DFT results

[HSE] wurtzite aluminum nitride (P6_3mc), Ga_Al-Hf_Al pair, charge 0, spin 1/2, about C1 symmetry, nucleus: Al with 4 N at 1.90 to 1.92 Å, 2.97 Å from the atom with the most spin: quadrupole coupling eQVzz/h of ²⁷Al = -1.79 MHz, field-gradient asymmetry η = 0.71, net spin on the atom (in its Voronoi cell) = 0.126 electrons, net s spin on the atom (in its PAW sphere) = 0.001 electrons, net p spin on the atom (in its PAW sphere) = 0.015 electrons, net d spin on the atom (in its PAW sphere) = 0.014 electrons